Computed values

SnPd₃NaSi (Imm2, no. 44) by DFT-r2SCAN → planar-surface α_s 48 %, plasmonic figure of merit −ε′/ε″ at 633 nm 0.12, optical reflectance for 633 nm light 52 %, T_vis (daylight, 10 nm thick film) 31 %